DFT results

Sr/Zr co-doped CaTiO$_{3}$ perovskite (6 Sr replacing Ca and 6 Zr replacing Ti per 8 f.u.), one quasi-random cell, stress-free, space group P1, pseudocubic axes a ≤ b ≤ c / PBEsol on r²SCAN+rVV10 geometries (remark: not checked against measurements) / mean Born effective charge of Zr along a: 6.06 e / mean Born effective charge of Zr along b: 6.04 e / mean Born effective charge of Zr along c: 5.91 e / mean Born effective charge of Ti along a: 6.06 e / mean Born effective charge of Ti along b: 6.03 e / mean Born effective charge of Ti along c: 5.38 e